{"formula": "substitutional P on the C site with added H near the SiO2/4H-SiC{0001} interface", "case": "3.8 Å into the 4H-SiC from its (0001) silicon-face interface with SiO2 (interface 1)", "xc": "HISS", "remark": "one site in one model; the passivant doesn't stay bonded at the defect; not checked against measurements", "reaction energy ΔE for passivation with H2 molecules as the atom reservoir (ΔE < 0 if exothermic, E_F at midgap in 4H-SiC) [eV]": 2.15}